Computed values

r2SCAN+SOC run on Tl2ZnF4(100) slab [No. 139], 4.1 Å slab finished: ionization potential = 6.8 eV